Calculated properties

Formula & Space group & Case & Theory & Remark & Result & measured \\
\hline
Pb2Pd & I4/mcm, tetragonal & (101) face, film 9.1 angstroms in thickness & GGA-PBE & - & mean distance to the closest neighbouring atom 2.883 Å; film thickness measured between the outermost atomic centers 7.372 Å; shortest interatomic distance 2.791 Å & - \\
ordered Mg0.5Zn0.5Se & P3m1, trigonal & I_Se (site 2 of 6), 1 in every 18 substituted & PET-OMat-S (machine-learned potential) & - & substitutional energy 1.45 eV & - \\
IrPtGe2 & Pmn21 & (100) surface, 7.4 Å film & rev-vdW-DF2 & - & average DOS within approximately ±0.4 eV of the Fermi level 0.513 states/eV per atom & - \\
TaNbRu2 & P2/m & - & GGA-PBEsol & - & V/N 15.5 Å^3/atom & - \\
Ru2FeMn3As3 & Amm2, orthorhombic & - & PBE+rVV10L & doubtful: it includes the strain energy of another functional's geometry & alloy formation enthalpy from the P-62m parent compounds MnFeAs and MnRuAs 2.732 meV/atom & - \\
MnP-type PdGe & Pnma, orthorhombic & - & PET-OMAD-S (machine-learned potential) & - & formation energy from the elements -0.52 eV/atom & - \\
Ta2Se8I & I422, tetragonal & Te_I, 1 in every 4 substituted & GGA-PBEsol & - & a-axis lattice constant 9.338 Å; unit-cell edge length c 12.75 Å; mean dopant-site bond length (CN = 4) 2.993 Å; lattice volume change on a per-atom basis -1.708 % & - \\
VTiSi4 & P21/m, monoclinic & Cr_V, 1 in every 4 substituted & GGA-PBEsol & - & average DOS within approximately ±0.4 eV of the Fermi level 0.481 states/eV per atom; spin polarization ratio near the Fermi energy 10.74 %; net spin magnetisation per cell 2.377 μ_B; maximum atom-resolved spin moment 1.509 μ_B & - \\
NiCoSi2 & P21, monoclinic & (001) face, film 4.4 angstroms in thickness & AM05 & - & average DOS within approximately ±0.2 eV of the Fermi level 0.579 states/eV per atom & - \\
Ag3LiO2 & Ibam, orthorhombic & Li_Ag (q = 0) (8-fold site), pure-element reservoirs, 24-atom supercell & PBEsol+D3 & doubtful: it includes the strain energy of another functional's geometry & ΔE_f -2.06 eV & - \\
MoTiCN & P3m1, trigonal & W_Mo, 1 in every 9 substituted & GGA-PBEsol & - & average DOS within approximately ±0.4 eV of the Fermi level 0.654 states/eV per atom & - \\
zincblende GdO & - & (110) face, film 7.6 angstroms in thickness & GGA-PBE & not the ground state & maximum atom-resolved spin moment 6.771 μ_B & - \\
ordered Si0.375Ge0.625 & Cm, monoclinic & - & r²SCAN & doubtful & mixing energy relative to Si and Ge in the C2/m structure 4.719 meV/atom & - \\
AlRe2 & I4/mmm, tetragonal & - & DFT-LDA & - & average DOS within approximately ±0.4 eV of the Fermi level 0.431 states/eV per atom & - \\
ordered Mg0.5Zn0.5O & P3m1, trigonal & (11-20) face, film 4.9 angstroms in thickness & GGA-PBE & - & mean distance to the closest neighbouring atom 1.922 Å; film thickness measured between the outermost atomic centers 3.332 Å; shortest interatomic distance 1.885 Å & - \\
SnGe5 & P3m1, trigonal & (11-20) face, 8.4-Å-thick slab passivated with hydrogen & GGA-PBE & - & CBM depth below vacuum 3.80 eV & - \\
GaS & - & Ga_S (q = 0) in a sheet, calculated in a cell of 36 atoms & r²SCAN+rVV10 & - & maximum atom-resolved spin moment 0.176 μ_B & - \\
TiO2 & P3121, trigonal & (10-11) face, film 7.8 angstroms in thickness & r²SCAN & - & IP 8.25 eV & TiO2 (anatase, I41/amd): ionisation energy = 7.3 eV (valence band maximum relative to vacuum) \\
SnGe2Si3N8 & C2, monoclinic & V_N (q = 0) (site 3 of 4), pure-element reservoirs, 28-atom supercell & GGA-PBEsol & - & ΔE_f 2.01 eV & - \\
FeNi & R-3m, rhombohedral & (10-10) face, film 5.7 angstroms in thickness & GGA-PBEsol & - & γ_surf 2.66 J m⁻² & - \\
alpha-WB & - & (110) face, film 4.4 angstroms in thickness & rev-vdW-DF2 & - & average DOS within approximately ±0.4 eV of the Fermi level 0.440 states/eV per atom & - \\
ordered IrGe0.5Si0.5 & P21, monoclinic & (100) face, film 4.8 angstroms in thickness & GGA-PBE & - & average DOS within approximately ±0.2 eV of the Fermi level 0.356 states/eV per atom & - \\
HfZrN2 & P-6m2 & (11-20) surface, 7.9 Å film & GGA-PBEsol & - & γ_surf 2.84 J m⁻² & - \\
Ru3Rh & Pm-3m & - & PBEsol+D3(BJ)-ATM & - & formation energy from the elements 0.08 eV/atom & - \\
rocksalt KCl & - & (001) face, film 18.7 angstroms in thickness & HSE & - & CBM depth below vacuum 0.96 eV & KCl (Fm-3m): electron affinity = 0.38 eV (single crystal, additively coloured crystal with K colloids, 300-450 C, assuming metal work function 2.2 eV, electronic conductivity temperature dependence) \\
ZnGaInO4 & R3m, rhombohedral & Sn_Ga, 1 in every 4 substituted & PET-OMat-S (machine-learned potential) & - & substitutional energy 1.74 eV & - \\
W2Hf2C3 & R-3m, rhombohedral & Cl_C (next to 3 Hf and 3 W), 1 in every 12 substituted & GGA-PBE & - & average DOS within approximately ±0.4 eV of the Fermi level 0.476 states/eV per atom & - \\
PdNi & R-3m, rhombohedral & (11-20) face, film 4.0 angstroms in thickness & GGA-PBE & - & work function Φ 4.64 eV & - \\
Ir2Co & P-3m1, trigonal & (0001) face, film 12.7 angstroms in thickness & PW91 & - & work function Φ 5.27 eV & - \\
Al2Ga3InP6 & P3m1, trigonal & In_Ga (q = 0) (site 2 of 3), calculated in a cell of 36 atoms & HSE & - & calculated widest DOS gap near the Fermi level E_F 1.851 eV; calculated E_gap (HOMO-LUMO) 1.851 eV & - \\
NiCoSi4 & P4/mmm, tetragonal & Ni_Co (q = 0), pure-element reservoirs, 24-atom supercell & PET-OMat-S (machine-learned potential) & - & ΔE_f 0.36 eV & - \\
ZnMgGeSiO6 & R3, rhombohedral & - & MACE-MPA-0 (machine-learned potential) & - & G_VRH 83.82 GPa; modulus of elasticity (Hill average) 216.4 GPa; elastic stiffness constant C11 365.4 GPa; elastic stiffness constant C12 139.9 GPa; elastic stiffness constant C13 74.56 GPa; elastic stiffness constant C33 274.5 GPa & - \\